DFT results

Calculations on thermal atomic layer deposition of ruthenium from (p-cymene)(1,3-cyclohexadiene)ruthenium and H₂O on the Ru(101̄5) surface (doses: 10 Pa for 2 s then 100 Pa for 10 s, with 5 s purges, chd: 1,3-cyclohexadiene, cymene: p-cymene) with a mean-field microkinetic model on rev-vdW-DF2 (worse than guessing on published processes) (remark: this model missed its lab check; every site acts as a step edge in the model; the precursor already loosens a ligand as it lands; the model has no sink for the precursor's carbon, so any that stays limits growth; no growth of Ru; that may be false, as this functional puts deposition too far uphill) yield a net Ru loading per cycle at T = 100 °C of 0.00 atoms/nm².